Within r²SCAN + spin-orbit coupling, free carriers (electrons) in Pd3Si (Pnma) (remark: The undoped crystal's own electrons and holes change the coefficient by 10 μV/K or more up to 10²¹ per cm³ at 300 K, up to 10²¹ at 600 K and up to 10²¹ at 900 K, and the second set's often at heavier doping and lower temperature too. Those values, of which some even have their sign reversed, hang on the overlap, and on giving electrons and holes the same relaxation time) is found to have a highest power factor over relaxation time (300 K) of 0.72 ×10¹⁰ W/(m K² s), a highest power factor over relaxation time (600 K) of 0.54 ×10¹⁰ W/(m K² s) and a highest power factor over relaxation time (900 K) of 0.60 ×10¹⁰ W/(m K² s). Within r²SCAN and r²SCAN+rVV10, MoW3Se2S6 (P-6m2) is found to have a static dielectric constant of 11.4.